Computed values

Ti₂CrLi₂OF₁₄ [I4₁/a]; r²SCAN+rVV10; shear modulus μ: 13 GPa; Young's modulus E: 33.1 GPa